{"compound": "MgZnAl", "space_group": "P-62m", "method": "r2SCAN meta-GGA", "reflectivity for light of wavelength 450 nm [%]": 79, "reflectivity for light of wavelength 550 nm [%]": 68, "reflectivity for light of wavelength 633 nm [%]": 77, "reflectivity for light of wavelength 650 nm [%]": 78}
{"compound": "MnIr2Pt", "space_group": "P4/mmm", "method": "r2SCAN meta-GGA", "unscreened free-carrier plasma energy ħω_p [eV]": 4.86, "plasmonic quality factor −ε_1/ε_2 at 633 nm": 0.37, "percentage of solar radiation absorbed by an opaque slab [%]": 28, "T_lum (film thickness 10 nm) [%]": 14, "average interband dielectric loss factor ε″ over the 800–2500 nm band": 79}
{"compound": "CsRbCN2", "space_group": "Cm", "method": "r2SCAN meta-GGA", "energy above the ground-state hull [meV atom⁻¹]": 13, "energy of cohesion [eV/atom]": 4.28, "density [g cm⁻³]": 3.80}
{"compound": "NbAu4Zn", "space_group": "P4/mmm", "method": "r2SCAN meta-GGA", "Nb 4d projected DOS at the Fermi level (states/eV per Nb atom)": 1.29, "Au 5d projected DOS at the Fermi level (states/eV per Au atom)": 0.11, "Zn 3d projected DOS at the Fermi level (states/eV per Zn atom)": 0.005}
{"compound": "Rh2InAl", "space_group": "P4/mmm", "method": "r2SCAN meta-GGA", "V_zz at the Rh nucleus [×10²¹ V/m²]": 2.16, "quadrupole asymmetry parameter for rhodium": 0.00, "V_zz at the In nucleus [×10²¹ V/m²]": -3.77, "quadrupole asymmetry parameter for indium": 0.00, "absolute value of eQV_zz/h at the indium nucleus [MHz]": 70.4, "highest nuclear quadrupole resonance frequency of indium [MHz]": 11.7}
{"compound": "SnCO3", "space_group": "Pnma", "system": "119Sn Mössbauer spectrum", "method": "r2SCAN meta-GGA", "Sn Mössbauer shift δ (w.r.t. CaSnO3 or SnO2) [mm/s]": 3.80, "quadrupole splitting ΔE_Q of Sn [mm/s]": 1.13, "V_zz at the Sn nucleus [×10²¹ V/m²]": -13.3, "quadrupole asymmetry parameter for tin": 0.41}
{"compound": "LiCe3SiS7", "space_group": "P63", "method": "HSE06 hybrid DFT", "calculated energy band gap [eV]": 2.74}
{"compound": "RbCeNiF6", "space_group": "P-31c", "method": "HSE06 hybrid DFT", "calculated energy band gap [eV]": 4.29}